Computed values

HCl-mediated Ge–O bond scission in the GeO model cluster Ge(OH)-OGeOH in water, 3 further explicit waters, etchant at 1 mol/L, its parts already together, associative path; r2SCAN-D4/SMD//B3LYP-D4 (remark: this method missed its lab check; the change with temperature is unreliable); log10 of the Eyring rate per bond in s⁻¹ (80 °C, 1 mol/L of preassociated etchant) 8.9
aqueous cleavage of the Si-O bond of Si(OH)2-O in the ring Si(OH)2O(SiH2O)4 (a cluster model of SiO2) by HF2⁻, 3 further explicit waters, etchant at 1 mol/L, associative path; LC-ωPBE-D3(BJ)/SMD//B3LYP-D4 (remark: this method missed its lab check; the change with temperature is unreliable; rough, as its top isn't a saddle); log10 of the Eyring rate per bond in s⁻¹ (80 °C, 1 mol/L of etchant) 4.5
Al–O bond-breaking reaction of the Al2O3 model cluster Al(OH)2(H2O)-OAl(OH)2(H2O) with AcOH in water, 3 further explicit waters, etchant at 1 mol/L, a path on which the metal first binds the new group; ωB97M-V/C-PCM//B3LYP-D4 (remark: this method missed its lab check; the change with temperature is unreliable; the metal has fewer neighbors than in many solids, so may react far more easily than its film; the metal may hold too few waters; ωB97M-V's barriers on metals are below measured ones; forms with a further bridge, which can be much lower, were left out); log10 of the Eyring rate per bond in s⁻¹ (80 °C, 1 mol/L of etchant) 4.1
Si(OSiH3)(SiH3)2-H + NH2O⁻ (Si-H cleavage in water, Si native oxide cluster model), 3 further explicit waters, etchant at 1 mol/L, associative path; ωB97M-V/C-PCM//B3LYP-D4 (remark: this method missed its lab check; the change with temperature is unreliable); log10 of the Eyring rate per bond in s⁻¹ (80 °C, 1 mol/L of etchant) 1.4
wet-chemical Si-H bond oxidation by aqueous PAA (peracetic acid) in a SiH(SiH3)(OH)-H cluster representing silicon, 3 further explicit waters, etchant at 1 mol/L, multistep oxidation; ωB97M-V/C-PCM//B3LYP-D4 (remark: this method missed its lab check; the change with temperature is unreliable); log10 of the Eyring rate per bond in s⁻¹ (80 °C, 1 mol/L of etchant) -4.3
the aqueous cleavage of the Si-N bond of SiF3-NHSiF3 (a cluster model of silicon nitride) by HF, 3 further explicit waters, etchant at 1 mol/L, associative path; ωB97M-V/C-PCM//B3LYP-D4 (remark: this method missed its lab check; the change with temperature is unreliable; ωB97M-V's Si-N barriers are far below those from measured etch rates); log10 of the Eyring rate per bond in s⁻¹ (80 °C, 1 mol/L of etchant) 7.0
the aqueous cleavage of the Ge-N bond of GeF3-NH2 (a cluster model of the oxidised surface of a nitride of Ge) by OH⁻, 3 further explicit waters, etchant at 1 mol/L, associative path; PBE0-D3(BJ)/SMD//B3LYP-D4 (remark: this method missed its lab check; the change with temperature is unreliable); log10 of the Eyring rate per bond in s⁻¹ (80 °C, 1 mol/L of etchant) 6.0
wet-chemical oxidation of the Si-H bond in a SiH(SiH3)(OH)-H cluster representing silicon by aqueous HO2⁻, 3 further explicit waters, etchant at 1 mol/L, multistep oxidation; LC-ωPBE-D3(BJ)/SMD//B3LYP-D4 (remark: this method missed its lab check; the change with temperature is unreliable); log10 of the Eyring rate per bond in s⁻¹ (80 °C, 1 mol/L of etchant) 0.0